First-principles data

CoZrMg (space group Cmcm, no. 63) by r2SCAN (remark: metallic, and in good metals electrons carry most of the heat) -> bulk over shear modulus 2.42, longitudinal sound speed 4.56 km/s, transverse sound speed 2.36 km/s, mean sound speed 2.64 km/s, Debye temperature 297 K, minimum lattice thermal conductivity 0.74 W/(m K)
Al₄Fe₃ (space group C2/m, no. 12) by r2SCAN (remark: metallic, and in good metals electrons carry most of the heat) -> bulk over shear modulus 1.47, longitudinal sound speed 7.20 km/s, transverse sound speed 4.30 km/s, mean sound speed 4.76 km/s, Debye temperature 596 K, minimum lattice thermal conductivity 1.6 W/(m K)
AuAg₃Ba₄ (space group Pm, no. 6) by r2SCAN (remark: metallic, and in good metals electrons carry most of the heat) -> bulk over shear modulus 2.13, longitudinal sound speed 2.60 km/s, transverse sound speed 1.40 km/s, mean sound speed 1.56 km/s, Debye temperature 141 K, minimum lattice thermal conductivity 0.28 W/(m K)
InFe₄Sc (space group F4̄3m, no. 216) by r2SCAN (remark: metallic, and in good metals electrons carry most of the heat) -> bulk over shear modulus 1.65, longitudinal sound speed 5.23 km/s, transverse sound speed 3.03 km/s, mean sound speed 3.36 km/s, Debye temperature 407 K, minimum lattice thermal conductivity 1.0 W/(m K)
Al₃InLa₂ (space group Fmmm, no. 69) by r2SCAN (remark: metallic, and in good metals electrons carry most of the heat) -> bulk over shear modulus 1.33, longitudinal sound speed 5.02 km/s, transverse sound speed 3.08 km/s, mean sound speed 3.40 km/s, Debye temperature 338 K, minimum lattice thermal conductivity 0.70 W/(m K)
NbLu₃O₇ (space group P1̄, no. 2) by r2SCAN -> bulk over shear modulus 1.97, longitudinal sound speed 5.73 km/s, transverse sound speed 3.15 km/s, mean sound speed 3.51 km/s, Debye temperature 449 K, minimum lattice thermal conductivity 1.2 W/(m K)
CrSiF6·4H2O (space group P21/c) by r2SCAN+U+rVV10 -> bulk over shear modulus 1.95, longitudinal sound speed 4.40 km/s, transverse sound speed 2.42 km/s, mean sound speed 2.70 km/s, Debye temperature 389 K, minimum lattice thermal conductivity 1.2 W/(m K)
Cu₆Ag₄F₁₉ (space group I23, no. 197) by r2SCAN -> bulk over shear modulus 3.74, longitudinal sound speed 3.83 km/s, transverse sound speed 1.70 km/s, mean sound speed 1.92 km/s, Debye temperature 242 K, minimum lattice thermal conductivity 0.72 W/(m K)
CdIrGd₄ (space group F4̄3m, no. 216) by r2SCAN (remark: metallic, and in good metals electrons carry most of the heat) -> bulk over shear modulus 2.14, longitudinal sound speed 3.22 km/s, transverse sound speed 1.73 km/s, mean sound speed 1.93 km/s, Debye temperature 192 K, minimum lattice thermal conductivity 0.41 W/(m K)
rhombohedral Zn₃B₇O₁₃Cl boracite by r2SCAN -> bulk over shear modulus 1.57, longitudinal sound speed 8.49 km/s, transverse sound speed 4.98 km/s, mean sound speed 5.52 km/s, Debye temperature 784 K, minimum lattice thermal conductivity 2.3 W/(m K)
Ir₄GdB₄ (space group P4₂/n, no. 86) by r2SCAN (remark: metallic, and in good metals electrons carry most of the heat) -> bulk over shear modulus 3.38, longitudinal sound speed 4.98 km/s, transverse sound speed 2.29 km/s, mean sound speed 2.58 km/s, Debye temperature 329 K, minimum lattice thermal conductivity 0.97 W/(m K)
Pd₆Ca₂BSb (space group R3̄m, no. 166) by r2SCAN (remark: metallic, and in good metals electrons carry most of the heat) -> bulk over shear modulus 2.89, longitudinal sound speed 4.42 km/s, transverse sound speed 2.15 km/s, mean sound speed 2.42 km/s, Debye temperature 271 K, minimum lattice thermal conductivity 0.69 W/(m K)
VSnMg₂O₆ (space group P1, no. 1) by r2SCAN+U -> bulk over shear modulus 1.87, longitudinal sound speed 7.89 km/s, transverse sound speed 4.41 km/s, mean sound speed 4.91 km/s, Debye temperature 667 K, minimum lattice thermal conductivity 1.9 W/(m K)
ScPt2Si2 (space group P4/nmm) by r2SCAN (remark: metallic, and in good metals electrons carry most of the heat) -> bulk over shear modulus 3.56, longitudinal sound speed 4.89 km/s, transverse sound speed 2.21 km/s, mean sound speed 2.49 km/s, Debye temperature 294 K, minimum lattice thermal conductivity 0.81 W/(m K)
TaCo2B2 (space group I4/mmm) by r2SCAN (remark: metallic, and in good metals electrons carry most of the heat) -> bulk over shear modulus 1.56, longitudinal sound speed 7.22 km/s, transverse sound speed 4.24 km/s, mean sound speed 4.70 km/s, Debye temperature 662 K, minimum lattice thermal conductivity 2.0 W/(m K)
PtPd₃B₂ (space group Pm, no. 6) by r2SCAN (remark: metallic, and in good metals electrons carry most of the heat) -> bulk over shear modulus 4.24, longitudinal sound speed 4.70 km/s, transverse sound speed 1.99 km/s, mean sound speed 2.25 km/s, Debye temperature 287 K, minimum lattice thermal conductivity 0.88 W/(m K)
AgPd₄La (space group F4̄3m, no. 216) by r2SCAN (remark: metallic, and in good metals electrons carry most of the heat) -> bulk over shear modulus 3.11, longitudinal sound speed 4.22 km/s, transverse sound speed 2.00 km/s, mean sound speed 2.25 km/s, Debye temperature 254 K, minimum lattice thermal conductivity 0.66 W/(m K)
β-Cu2HgI4 (space group I-42m) by r2SCAN+rVV10 -> bulk over shear modulus 2.55, longitudinal sound speed 2.47 km/s, transverse sound speed 1.25 km/s, mean sound speed 1.40 km/s, Debye temperature 131 K, minimum lattice thermal conductivity 0.27 W/(m K)
CeTeCl (space group Pnma, no. 62) by r2SCAN+rVV10 -> bulk over shear modulus 1.99, longitudinal sound speed 4.13 km/s, transverse sound speed 2.26 km/s, mean sound speed 2.52 km/s, Debye temperature 249 K, minimum lattice thermal conductivity 0.53 W/(m K)
C₆H₈AgN₃O₂ (space group P2₁, no. 4) by r2SCAN+rVV10 -> bulk over shear modulus 2.85, longitudinal sound speed 3.92 km/s, transverse sound speed 1.92 km/s, mean sound speed 2.15 km/s, Debye temperature 306 K, minimum lattice thermal conductivity 0.99 W/(m K)
MoV₈Ta₃ (space group P3m1, no. 156) by r2SCAN (remark: metallic, and in good metals electrons carry most of the heat) -> bulk over shear modulus 2.89, longitudinal sound speed 5.65 km/s, transverse sound speed 2.75 km/s, mean sound speed 3.09 km/s, Debye temperature 375 K, minimum lattice thermal conductivity 1.0 W/(m K)
Ag₃Mg₂Sc₃ (space group Immm, no. 71) by r2SCAN (remark: metallic, and in good metals electrons carry most of the heat) -> bulk over shear modulus 2.32, longitudinal sound speed 4.62 km/s, transverse sound speed 2.42 km/s, mean sound speed 2.70 km/s, Debye temperature 294 K, minimum lattice thermal conductivity 0.70 W/(m K)
Sn₂Cu₆Ca (space group P4/mmm, no. 123) by r2SCAN (remark: metallic, and in good metals electrons carry most of the heat) -> bulk over shear modulus 2.68, longitudinal sound speed 4.22 km/s, transverse sound speed 2.11 km/s, mean sound speed 2.36 km/s, Debye temperature 274 K, minimum lattice thermal conductivity 0.71 W/(m K)
Hf3Mn2Si3 (space group Cmcm) by r2SCAN (remark: metallic, and in good metals electrons carry most of the heat) -> bulk over shear modulus 1.51, longitudinal sound speed 5.21 km/s, transverse sound speed 3.09 km/s, mean sound speed 3.42 km/s, Debye temperature 404 K, minimum lattice thermal conductivity 1.0 W/(m K)
CaAl7 (space group Fm-3m) by r2SCAN (remark: metallic, and in good metals electrons carry most of the heat) -> bulk over shear modulus 1.44, longitudinal sound speed 7.20 km/s, transverse sound speed 4.32 km/s, mean sound speed 4.78 km/s, Debye temperature 544 K, minimum lattice thermal conductivity 1.3 W/(m K)
K₂C₃O₃N₃H (space group Cmcm, no. 63) by r2SCAN -> bulk over shear modulus 2.29, longitudinal sound speed 4.86 km/s, transverse sound speed 2.56 km/s, mean sound speed 2.86 km/s, Debye temperature 368 K, minimum lattice thermal conductivity 1.0 W/(m K)
BiNi₂Te (space group P6̄m2, no. 187) by r2SCAN (remark: metallic, and in good metals electrons carry most of the heat) -> bulk over shear modulus 2.53, longitudinal sound speed 4.00 km/s, transverse sound speed 2.03 km/s, mean sound speed 2.28 km/s, Debye temperature 255 K, minimum lattice thermal conductivity 0.64 W/(m K)
CdC12N2H10Br2 (space group P-1) by r2SCAN+rVV10 -> bulk over shear modulus 2.35, longitudinal sound speed 3.70 km/s, transverse sound speed 1.93 km/s, mean sound speed 2.15 km/s, Debye temperature 286 K, minimum lattice thermal conductivity 0.83 W/(m K)
YSc4S5 (space group Immm) by r2SCAN (remark: metallic, and in good metals electrons carry most of the heat) -> bulk over shear modulus 1.84, longitudinal sound speed 6.82 km/s, transverse sound speed 3.83 km/s, mean sound speed 4.26 km/s, Debye temperature 481 K, minimum lattice thermal conductivity 1.2 W/(m K)
BaPd(SeO3)2 (space group C2/c) by r2SCAN -> bulk over shear modulus 3.08, longitudinal sound speed 3.55 km/s, transverse sound speed 1.69 km/s, mean sound speed 1.90 km/s, Debye temperature 219 K, minimum lattice thermal conductivity 0.58 W/(m K)
melilite-type Be₂Ho₂SiO₇ by r2SCAN -> bulk over shear modulus 1.79, longitudinal sound speed 6.90 km/s, transverse sound speed 3.90 km/s, mean sound speed 4.34 km/s, Debye temperature 593 K, minimum lattice thermal conductivity 1.7 W/(m K)
Na₃BN₂ (space group P2₁/c, no. 14) by r2SCAN -> bulk over shear modulus 2.01, longitudinal sound speed 6.23 km/s, transverse sound speed 3.41 km/s, mean sound speed 3.80 km/s, Debye temperature 474 K, minimum lattice thermal conductivity 1.3 W/(m K)